First-principles data

Formula  Space group  System  Functional  Result
Si2CGe  P3m1  -1.5% biaxial strain in the (0001) plane  GFN1-xTB (tight binding)  volume 16.2 Å³ per atom
orthorhombic Ti₂ZrHfSe₈  Cmm2, #35  -  SevenNet-0+D3(BJ) (machine-learned potential)  lowest optical phonon at the zone centre (negative if imaginary) -29.02 cm⁻¹